Task: estimate the r2SCAN result for monoclinic Au3 Zn7 in C2/m.
Answer: permittivity at 633 nm (ε1) -25 and permittivity at 633 nm (ε2) 18

Task: estimate the r2SCAN result for CuNiPdSe4 in Imma.
Answer: plasma frequency 2.48 eV, rms Fermi velocity 3.30 ×10⁵ m/s, resistivity times mean free path 28.6 ×10⁻¹⁶ Ω m², lowest plasma frequency 2.40 eV, highest plasma frequency 2.61 eV and resistivity times mean free path along best axis 26.2 ×10⁻¹⁶ Ω m²

Task: estimate the r2SCAN result for ZrTi4 in I4/m.
Answer: volume 18.5 Å³ per atom

Task: estimate the r2SCAN result for PdPtAl in Pnma.
Answer: elastic constant (C44) 67.6 GPa, elastic constant (C55) 44.7 GPa and elastic constant (C66) 76.9 GPa

Q: What does r2SCAN give for Sc4CoAu in C2/c?
A: The field gradient Vzz (Co) is 8.24 ×10²¹ V/m², the field gradient's asymmetry (Co) is 0.67, the quadrupole coupling size (Co) is 83.7 MHz and the highest NQR line (Co) is 17.1 MHz.

Q: What does r2SCAN + SOC give for rhombohedral Al2 Cl8 In1 Rb1 in R-3?
A: The valence spin splitting is 0.00 meV, the valence spin splitting coefficient α is 0.00 eV Å, the conduction spin splitting is 0.00 meV and the conduction spin splitting coefficient α is 0.00 eV Å.

Q: What does r2SCAN+rVV10 give for K2ScHBr6 in P-1?
A: The mean electron effective mass is 6.40 electron masses.

Task: estimate the r2SCAN+rVV10 shifted to the HSE06 gap result for KBiGeTe3 in P3m1.
Answer: refractive index at long wavelengths 4.02, electronic permittivity 16.2, refractive index at 589 nm 6.20, birefringence at long wavelengths 0.474, birefringence at 589 nm 1.886 and onset of direct absorption at 1 per μm 1.66 eV